{"formula": "Ga4InAlCu2La2", "sg": "Pmm2", "case": "(100) plane strained biaxially by -1.5%", "xc": "r2SCAN", "longest Ga–neighbour distance in the first coordination sphere [angstrom]": 3.036, "lattice strain perpendicular to the (100) planes [%]": 0.909}
{"formula": "Ga6Ni5Mn", "sg": "Immm", "case": "(001) plane strained biaxially by -2%", "xc": "PBEsol", "remark": "not the ground state", "longest Ga–neighbour distance in the first coordination sphere [angstrom]": 2.971, "lattice strain perpendicular to the (001) planes [%]": 1.859}
{"formula": "Ga2Te5", "sg": "Cmc21", "case": "uniaxial strain ε = -0.8% along [100]", "xc": "HSE06+D3", "longest Ga–neighbour distance in the first coordination sphere [angstrom]": 2.689}
{"formula": "Ca2Ga2O5", "sg": "Ima2", "case": "+2.4% uniaxial strain along [010]", "xc": "r2SCAN", "longest Ga–neighbour distance in the first coordination sphere [angstrom]": 2.085, "average transverse strain [%]": -0.733}
{"formula": "GaIn5P4Sb2", "sg": "Cm", "case": "(001) plane strained biaxially by +1.6%", "xc": "r2SCAN", "longest Ga–neighbour distance in the first coordination sphere [angstrom]": 2.652, "lattice strain perpendicular to the (001) planes [%]": -1.320}
{"formula": "Ga2Cu4AgLiS8", "sg": "Amm2", "case": "(010) plane strained biaxially by -2%", "xc": "r2SCAN", "longest Ga–neighbour distance in the first coordination sphere [angstrom]": 2.294, "lattice strain perpendicular to the (010) planes [%]": 2.095}
{"formula": "GaAl4NP4", "sg": "Imm2", "case": "uniaxial strain ε = -1% along [001]", "xc": "r2SCAN", "longest Ga–neighbour distance in the first coordination sphere [angstrom]": 2.353, "average transverse strain [%]": 0.332}
{"formula": "GaIn2As3", "sg": "C2/m", "case": "(001) plane strained biaxially by -1%", "xc": "PBEsol", "longest Ga–neighbour distance in the first coordination sphere [angstrom]": 3.286, "lattice strain perpendicular to the (001) planes [%]": 0.564}
{"formula": "Ga2PdF8", "sg": "C2/m", "case": "under 1 GPa", "xc": "r2SCAN+rVV10", "longest Ga–neighbour distance in the first coordination sphere [angstrom]": 2.001, "relative volume change [%]": -1.691}
{"formula": "Ga2O3", "sg": "Pnma", "xc": "r2SCAN+D3(BJ)", "longest Ga–neighbour distance in the first coordination sphere [angstrom]": 1.974}
{"formula": "Ga4Cu2S6IBr", "sg": "P1", "case": "under 4.5 GPa", "xc": "HSE06", "longest Ga–neighbour distance in the first coordination sphere [angstrom]": 2.498, "relative volume change [%]": -7.842}
{"formula": "InAlGa4N6", "sg": "Cmmm", "case": "uniaxial strain ε = +0.8% along [001]", "xc": "HSE06", "longest Ga–neighbour distance in the first coordination sphere [angstrom]": 2.161, "average transverse strain [%]": -0.249}
{"formula": "Ga2Al4P5As", "sg": "Cm", "case": "+1% biaxial strain in the (001) plane", "xc": "r2SCAN", "longest Ga–neighbour distance in the first coordination sphere [angstrom]": 2.436, "lattice strain perpendicular to the (001) planes [%]": -0.746}
{"formula": "GaIr4Mn3", "sg": "Pmmm", "case": "(001) plane strained biaxially by -1.6%", "xc": "PBEsol", "remark": "doubtful", "longest Ga–neighbour distance in the first coordination sphere [angstrom]": 2.771, "lattice strain perpendicular to the (001) planes [%]": 1.495}
{"formula": "beta-GaAgO2", "case": "(100) plane strained biaxially by +0.5%", "xc": "r2SCAN", "longest Ga–neighbour distance in the first coordination sphere [angstrom]": 1.854, "lattice strain perpendicular to the (100) planes [%]": -0.828}